Simulation summary

formula	space group	case	functional	volume [Å3/atom]
Fe₃Co₂Ni	P4/mmm, no. 123	-0.5% biaxial strain in the (100) plane	EAM (force field)	11.4